compound	symmetry	system	theory	remark	result
monoclinic FeTi2S4	C2/m, monoclinic	+2% (001) biaxial strain	PBEsol	-	E_strained − E_unstrained 8.579 meV per atom; average in-plane stress (tensile positive) 4.774 GPa
rock-salt erbium monoantimonide	Fm-3m, cubic	+1% (111) biaxial strain	SevenNet-l3i5 (machine-learned potential)	-	E_strained − E_unstrained 1.299 meV per atom; average in-plane stress (tensile positive) 0.717 GPa
orthorhombic AgAl3	Cmmm, orthorhombic	[010] axis strained uniaxially by +1.6%	EAM (force field)	-	E_strained − E_unstrained 0.706 meV per atom; stress along the uniaxial loading direction (positive for tension) 0.815 GPa
Mn2ZnS3	Immm	+1.5% uniaxial strain along [001]	MACE-MPA-0 (machine-learned potential)	not the ground state	E_strained − E_unstrained 1.015 meV per atom; stress along the uniaxial loading direction (positive for tension) 1.231 GPa
chalcopyrite copper indium selenide	I-42d, tetragonal	[110] axis strained uniaxially by +2.4%	r2SCAN	-	E_strained − E_unstrained 2.673 meV per atom; stress along the uniaxial loading direction (positive for tension) 1.506 GPa
tetragonal Sr2ScNbO6	I4/m, tetragonal	[100] axis strained uniaxially by -1.5%	LAK	-	E_strained − E_unstrained 2.179 meV per atom; stress along the uniaxial loading direction (positive for tension) -3.253 GPa
B1 hafnium(IV) carbide	-	+2% (001) biaxial strain	PET-OMAD-S (machine-learned potential)	-	E_strained − E_unstrained 16.09 meV per atom; average in-plane stress (tensile positive) 10.29 GPa
InAs (indium monoarsenide)	-	applied [001]–[110] shear of +5.4%	PBE+D3	-	E_strained − E_unstrained 8.761 meV per atom; τ_shear 1.807 GPa
Au3CuNi2Sn2	Amm2	-2.4% uniaxial strain along [100]	PET-OMat-S (machine-learned potential)	-	E_strained − E_unstrained 2.301 meV per atom; stress along the uniaxial loading direction (positive for tension) -1.757 GPa
BaSrTi2O6	Pmm2	+1.6% uniaxial strain along [001]	rigid-ion Morse (force field)	doubtful	E_strained − E_unstrained 2.299 meV per atom; stress along the uniaxial loading direction (positive for tension) 3.688 GPa
monoclinic CoPt2NiSi4	Pm, monoclinic	+1% (001) biaxial strain	MACE-MPA-0 (machine-learned potential)	-	E_strained − E_unstrained 2.128 meV per atom; average in-plane stress (tensile positive) 2.479 GPa
monoclinic ordered Ga0.375Al0.625N	Cm, monoclinic	-1.5% equibiaxial strain in (001), other strain components zero	MACE-MPA-0 (machine-learned potential)	-	E_strained − E_unstrained 6.616 meV per atom; average in-plane stress (tensile positive) -6.548 GPa
zinc-blende SiGe	F-43m	-1.6% biaxial strain in the (110) plane	Tersoff (force field)	-	E_strained − E_unstrained 6.718 meV per atom; average in-plane stress (tensile positive) -3.238 GPa
rhombohedral ordered Zn0.5Cd0.5Ge0.5Si0.5O3	R3, rhombohedral	+3% strain along the [0001] axis, no transverse cell relaxation	r2SCAN	-	E_strained − E_unstrained 4.386 meV per atom; stress along the uniaxial loading direction (positive for tension) 3.877 GPa
monoclinic LiGaCl4 (lithium tetrachlorogallate)	C2/m, monoclinic	[010] axis strained uniaxially by +1.5%	PBE+D3(BJ)	-	E_strained − E_unstrained 0.821 meV per atom; stress along the uniaxial loading direction (positive for tension) 0.892 GPa
hexagonal Co5Cu	P-62m, hexagonal	[1-100] axis strained uniaxially by +3.6%	PET-OMat-S (machine-learned potential)	-	E_strained − E_unstrained 8.042 meV per atom; stress along the uniaxial loading direction (positive for tension) 5.887 GPa